## orthorhombic Sr<sub>2</sub>SnTeSe<sub>5</sub> (space group #36)
r²SCAN+rVV10 results
states at Fermi level with spin-orbit coupling: 0.11 per eV per atom

## hexagonal intermetallic Mg<sub>4</sub>RhPtIn<sub>2</sub> (space group #187)
DFT (r2SCAN) results
states at Fermi level with spin-orbit coupling: 0.48 per eV per atom

## trigonal lithium uranium titanium nitride Li<sub>6</sub>UTi<sub>2</sub>N<sub>6</sub> (space group #162)
DFT (r2SCAN) results
states at Fermi level with spin-orbit coupling: 0.20 per eV per atom

## tetragonal intermetallic Ni<sub>3</sub>Pt<sub>12</sub>Zn (space group #123)
DFT (r2SCAN) results
states at Fermi level with spin-orbit coupling: 1.15 per eV per atom
cohesive energy with spin-orbit coupling: 4.95 eV/atom

## hexagonal intermetallic LaNi<sub>2</sub>Pt<sub>3</sub> (space group #191)
DFT (r2SCAN) results
states at Fermi level with spin-orbit coupling: 0.76 per eV per atom
cohesive energy with spin-orbit coupling: 5.44 eV/atom

## Hf2Co2Ir2ZnIn (space group P-4m2)
DFT (r2SCAN) results
states at Fermi level with spin-orbit coupling: 0.28 per eV per atom

## rhombohedral intermetallic Sc<sub>3</sub>TaFe<sub>8</sub> (space group #160)
DFT (r2SCAN) results
states at Fermi level with spin-orbit coupling: 0.34 per eV per atom
cohesive energy with spin-orbit coupling: 4.86 eV/atom

## La6In2Sb (space group P-62m)
DFT (r2SCAN) results
states at Fermi level with spin-orbit coupling: 0.84 per eV per atom

## tetragonal Sn (space group #141)
DFT (r2SCAN) results
states at Fermi level with spin-orbit coupling: 0.57 per eV per atom

## orthorhombic francium lithium americium oxide FrLiAm<sub>2</sub>O<sub>4</sub> (space group #63)
DFT (r2SCAN) results
states at Fermi level with spin-orbit coupling: 0.26 per eV per atom

## orthorhombic silver protactinium sulfide AgPaS<sub>3</sub> (space group #26)
DFT (r2SCAN) results
states at Fermi level with spin-orbit coupling: 0.05 per eV per atom

## trigonal hafnium zirconium tin carbide HfZrSnC (space group #164)
DFT (r2SCAN) results
states at Fermi level with spin-orbit coupling: 0.39 per eV per atom

## Pa3Hg (space group P4/mmm)
DFT (r2SCAN) results
states at Fermi level with spin-orbit coupling: 1.66 per eV per atom

## orthorhombic intermetallic Cr<sub>2</sub>Pt<sub>5</sub>Al (space group #55)
DFT (r2SCAN) results
states at Fermi level with spin-orbit coupling: 0.63 per eV per atom
cohesive energy with spin-orbit coupling: 5.10 eV/atom

## rhombohedral intermetallic BaRhPt<sub>2</sub>Ga<sub>4</sub> (space group #166)
DFT (r2SCAN) results
states at Fermi level with spin-orbit coupling: 0.56 per eV per atom

## PtRh5S8 (space group F-43m)
DFT (r2SCAN) results
states at Fermi level with spin-orbit coupling: 0.53 per eV per atom
cohesive energy with spin-orbit coupling: 4.45 eV/atom

## hexagonal intermetallic Ti<sub>3</sub>Pt<sub>2</sub>Ga<sub>3</sub> (space group #189)
DFT (r2SCAN) results
states at Fermi level with spin-orbit coupling: 0.42 per eV per atom

## tetragonal La<sub>2</sub>Pt<sub>4</sub>SbAs<sub>3</sub> (space group #115)
DFT (r2SCAN) results
states at Fermi level with spin-orbit coupling: 0.30 per eV per atom

## tetragonal intermetallic La<sub>2</sub>Pt<sub>3</sub>AuAl<sub>4</sub> (space group #115)
DFT (r2SCAN) results
states at Fermi level with spin-orbit coupling: 0.63 per eV per atom

## orthorhombic intermetallic LaSn<sub>2</sub>Bi<sub>3</sub> (space group #26)
r²SCAN+rVV10 results
states at Fermi level with spin-orbit coupling: 0.33 per eV per atom

## monoclinic yttrium iridium phosphide YIr<sub>3</sub>P<sub>2</sub> (space group #12)
DFT (r2SCAN) results
states at Fermi level with spin-orbit coupling: 0.21 per eV per atom
cohesive energy with spin-orbit coupling: 5.95 eV/atom

## TlTiV4S8 (space group C2/m)
DFT (r2SCAN) results
states at Fermi level with spin-orbit coupling: 0.09 per eV per atom

## TiTa2Te6 (space group C2/m)
r²SCAN+rVV10 results
states at Fermi level with spin-orbit coupling: 0.61 per eV per atom

## Pt5SiBi (space group P4/mmm)
DFT (r2SCAN) results
states at Fermi level with spin-orbit coupling: 0.52 per eV per atom

## monoclinic calcium platinum germanide CaPt<sub>3</sub>Ge<sub>2</sub> (space group #12)
DFT (r2SCAN) results
states at Fermi level with spin-orbit coupling: 0.34 per eV per atom

## monoclinic thallium neptunium tin telluride Tl<sub>3</sub>NpSn<sub>2</sub>Te<sub>6</sub> (space group #12)
r²SCAN+rVV10 results
states at Fermi level with spin-orbit coupling: 0.57 per eV per atom

## CaPt2In2 (space group P21/m)
DFT (r2SCAN) results
states at Fermi level with spin-orbit coupling: 0.41 per eV per atom

## CrCo2Os (space group Cmcm)
DFT (r2SCAN) results
states at Fermi level with spin-orbit coupling: 0.57 per eV per atom
cohesive energy with spin-orbit coupling: 5.02 eV/atom

## hexagonal magnesium iridium boride MgIrB (space group #187)
DFT (r2SCAN) results
states at Fermi level with spin-orbit coupling: 0.25 per eV per atom
cohesive energy with spin-orbit coupling: 5.19 eV/atom

## monoclinic thallium nickel technetium oxide TlNiTc<sub>2</sub>O<sub>8</sub> (space group #12)
r²SCAN+U results
states at Fermi level with spin-orbit coupling: 0.33 per eV per atom

## tetragonal intermetallic Nb<sub>3</sub>Mo<sub>2</sub>Au (space group #123)
DFT (r2SCAN) results
states at Fermi level with spin-orbit coupling: 0.95 per eV per atom

## Hf2ZrSb (space group Cmcm)
DFT (r2SCAN) results
states at Fermi level with spin-orbit coupling: 0.80 per eV per atom